DFT results

r2SCAN+SOC run on Mg3Ga2Al (space group Ibam), (010) surface, 7.1 Å film finished: work function = 3.56 eV
PBEsol run on FePt2Au, (11-20) film, about 8 Å thick finished: work function = 5.01 eV
HSE06 run on PdNi3In6 (space group P3m1), (11-20) surface, 4.4 Å film finished: work function = 4.32 eV
HSE06 run on NbHf4C2N3 (space group I4mm), (110) slab, 9.0 Å thick finished: work function = 2.41 eV
r2SCAN run on Ru3NbTi2, (110)-oriented film, ~9 Å slab cut parallel to the {110} planes of the cubic parent structure finished: work function = 4.55 eV
r2SCAN run on TaRhAl2 (space group P4/mmm), (110) surface, 16.5 Å film finished: work function = 4.50 eV
PBEsol run on Sn6Cu4AuCo (space group C2/m), (100) slab, 6.2 Å thick finished: work function = 4.43 eV
r2SCAN run on NiCa6Sb2 (space group P-62m), (10-10) slab, 14.2 Å thick finished: work function = 2.77 eV